Calculated properties

In2Ga3As5 (space group Cm), Pb substituting for In (site 1 of 2), 1 in 6 by r2SCAN+rVV10 (remark: doubtful) → substitution energy 1.45 eV
trigonal HfTi2CN2 (space group P-3m1, trigonal), substitutional Mo on the Ti site, 1 in 8 by LDA → substitution energy 2.18 eV
monoclinic Nb2Sc2BC (space group Cm, monoclinic), substitutional P on the C site (next to 4 Nb and 2 Sc), 1 in 4 by PBEsol (remark: doubtful: it includes the strain energy of another functional's geometry) → substitution energy -0.70 eV
orthorhombic lanthanum dititanate (space group Cmc21, orthorhombic), substitutional Sc on the Ti site (site 2 of 2), 1 in 8 by AM05 (remark: doubtful: it includes the strain energy of another functional's geometry) → substitution energy 1.88 eV
w-boron nitride, substitutional O on the N site, 1 in 18 by PBE+D3 (remark: doubtful: it includes the strain energy of another functional's geometry) → substitution energy 3.32 eV
tetragonal FeLaSi (space group P4/nmm, tetragonal), substitutional Zn on the Fe site, 1 in 8 by PBE (remark: doubtful: it includes the strain energy of another functional's geometry) → substitution energy 0.47 eV
trigonal In3P2Sb (space group P3m1, trigonal), substitutional Te on the Sb site, 1 in 4 by r2SCAN (remark: doubtful) → substitution energy -0.02 eV
cubic In3La (space group Pm-3m, cubic), substitutional Ba on the La site, 1 in 8 by AM05 (remark: doubtful: it includes the strain energy of another functional's geometry) → substitution energy 1.24 eV
Ta3Al5 (space group P4/mmm), Ga substituting for Al (next to 8 Al and 4 Ta), 1 in 20 by PBE (remark: doubtful: it includes the strain energy of another functional's geometry) → substitution energy 0.16 eV
tetragonal Pd2WTiSi4 (space group P4/mmm, tetragonal), substitutional Cu on the Pd site (14-fold site), 1 in 8 by PET-OMAD-S (machine-learned potential) → substitution energy 0.98 eV
cubic NiFeV6 (space group Pm-3, cubic), substitutional Mn on the Fe site, 1 in 4 by PBE → substitution energy 0.13 eV
monoclinic Ga4In3P5As2 (space group Cm, monoclinic), substitutional Se on the As site (next to 3 Ga and 1 In), 1 in 4 by r2SCAN (remark: doubtful) → substitution energy 0.55 eV
hexagonal Sn2RbAsBr2 (space group P-6m2, hexagonal), substitutional Cl on the Br site, 1 in 8 by LDA (remark: doubtful: it includes the strain energy of another functional's geometry) → substitution energy -0.19 eV
GaAl5N6 (space group P31m), Pb substituting for Al (site 1 of 2), 1 in 15 by PBEsol (remark: doubtful: it includes the strain energy of another functional's geometry) → substitution energy 6.47 eV
orthorhombic MoW3Te8 (space group Pmm2, orthorhombic), substitutional Br on the Te site (site 3 of 4), 1 in 16 by r2SCAN+D3(BJ) → substitution energy 0.25 eV
β-silicon nitride, substitutional C on the N site (site 2 of 2), 1 in 16 by LDA (remark: doubtful: it includes the strain energy of another functional's geometry) → substitution energy 4.68 eV